First-principles data

| Formula | System | Theory | Remark | Total EI cross section (8 eV) [Å²] | Total EI cross section (10 eV) [Å²] | Total EI cross section (12 eV) [Å²] | Total EI cross section (15 eV) [Å²] | Total EI cross section (20 eV) [Å²] | Total EI cross section (30 eV) [Å²] |
|---|---|---|---|---|---|---|---|---|---|
| gaseous HfH3 | name: hafnium trihydride | binary-encounter-Bethe (BEB) theory on Hartree-Fock orbitals with an ωB97M-V threshold | not checked against measurements; Hartree-Fock's electronic state may differ from DFT's | 0.0390 | 0.318 | 0.808 | 2.17 | 3.98 | 5.81 |